Q: What does r2SCAN meta-GGA give for the (10-10) surface of R8 Si [R-3] (3.4 Å film, hydrogen-capped) (remark: doubtful: it includes the strain energy of another functional's geometry)?
A: The E_surf with the bulk solid and H2 molecules as reference states is -0.012 J/m2.

Q: What does DFT-LDA give for Y2ZnHg [Fm-3m]?
A: The mean density of states in a window of roughly ±0.4 eV centred on EF is 0.937 states/eV per atom.

Task: estimate the r²SCAN+SOC result for the (11-20) surface of TaPbS2 [P63/mmc] (5.1 Å film) (remark: doubtful: it includes the strain energy of another functional's geometry).
Answer: E_surf 1.03 J/m2

Task: estimate the DFT (PBEsol) result for Si substituting for Al in MgCuAl2 [Cmcm] (1 in 16).
Answer: a 3.960 angstrom, cell parameter along the b axis 9.226 angstrom, unit-cell parameter c 7.037 angstrom, average of the 12 shortest interatomic distances from the doping site 2.818 angstrom and change in cell volume per atom -0.764 %

Q: What does DFT (PBEsol) give for Pb substituting for Sn in Mn3Sn [P63/mmc] (25% Pb)?
A: The a is 5.398 angstrom, the unit-cell parameter c is 4.255 angstrom, the average of the 12 shortest interatomic distances from the doping site is 2.730 angstrom and the change in cell volume per atom is 1.310 %.

Task: estimate the WC result for the (10-10) surface of AuCuSn2 [P-3m1] (7.3 Å film).
Answer: E_surf 0.99 J/m2

Q: What does DFT (PBEsol) give for Hg3Ca3As2P [P-62m]?
A: The mean density of states in a window of roughly ±0.4 eV centred on EF is 0.374 states/eV per atom.

Q: What does AM05 give for a Cu3Au-type Rh3Hf(111) slab (4.5 Å thin film)?
A: The computed band gap is 0.00 eV.
Measurements on bulk Rh3Hf (Cu3Au type, Pm-3m) find a band gap of 0 eV (a metal, no gap).

Task: estimate the HSEsol result for a 2D sheet of CrOCl [Pmmn] (thickness of 2 layers).
Answer: highest spin moment of any atom 2.465 Bohr magnetons

Task: estimate the DFT (PBE) result for S replacing N (S_N) (site 3 of 4) in AlGa3N4 [P3m1] (sublattice concentration 1/16).
Answer: energy of substitution 2.73 eV

Task: estimate the r2SCAN meta-GGA result for a neutral Ge-on-Si antisite (next to 3 Ge and 1 Sn) in SnGe7Si2 [Cm] (40-atom cell).
Answer: mean density of states in a window of roughly ±0.4 eV centred on EF 0.039 states/eV per atom

Task: estimate the DFT (PBEsol) result for a (001) film of NiCu4 (about 11 Å thick ({311} on the underlying cubic axes), with Fe for the outermost Cu).
Answer: mean density of states in a window of roughly ±0.2 eV centred on EF 0.743 states/eV per atom, electron spin polarization in an energy window around EF -50.10 % and highest spin moment of any atom 2.896 Bohr magnetons